silanol-terminated SiO2 (α-cristobalite, (101) face) with 4.9 single ≡Si–OH sites per nm², surface O atom (bonded to H and Si, and to La of the adsorbate; donating an H bond to O; 0.4 Å below the adsorbate-free surface's top heavy atom) beside the adsorbed product of the step La-O-H* + HfCl4 → La-O-HfCl3* + HCl (earlier: LaCp3 binds at O-H and loses Cp as CpH, then H2O replaces the grafted group's Cp with OH, releasing CpH (twice)), at a coverage of 0.61/nm² / r²SCAN+rVV10 (remark: the product may have lower forms) / O-H bond distance 1.00 Å / O-Si bond distance 1.62 Å / r(O_surf–La_ads) 2.79 Å / length of the hydrogen bond donated to oxygen, measured between H and the acceptor 1.71 Å
amorphous Al2O3 bearing 7.2 OH groups per square nanometer, surface O atom (bonded to H and Al, and to Si of the adsorbate; 0.2 Å below the adsorbate-free surface's top heavy atom) beside intact adsorbed SiH2Cl2, at a coverage of 0.90/nm² / r²SCAN+rVV10 (remark: one small patch, and a learned potential made the glass; the surface is metastable, as it has a lower form; a bond of the surface opens) / O-H bond distance 0.96 Å / O-Al bond distance 1.84 Å / r(O_surf–Si_ads) 1.87 Å